{"formula": "isolated slab with 8 metal-atom layers built from bulk P21/c HfO2 in the (011) orientation", "case": "peroxide-type oxygen adsorption on both sides, 3 O per side per 37 Å² cell", "xc": "r2SCAN+rVV10", "remark": "not checked against measurements", "layer-averaged bond length for cation layer 1 (layer 1 outermost, both faces averaged) [Å]": 2.124, "layer-averaged bond length for cation layer 2 (layer 1 outermost, both faces averaged) [Å]": 2.132, "layer-averaged bond length for cation layer 3 (layer 1 outermost, both faces averaged) [Å]": 2.130, "layer-averaged bond length for cation layer 4 (layer 1 outermost, both faces averaged) [Å]": 2.127}